FrLaS2 (space group #194) by r2SCAN+rVV10 shifted to the HSE06 gap -> refractive index n (λ → ∞) 2.17, ion-clamped dielectric constant 4.69, refractive index n (λ = 589 nm) 2.27, static electronic birefringence 0.061, birefringence at 589 nm 0.071, Abbe no. 15
CaIrBN (space group #129) by r²SCAN -> nearest-neighbour B–N distance 1.39 Å, nearest-neighbour Ir–B distance 2.26 Å, nearest-neighbour Ca–N distance 2.38 Å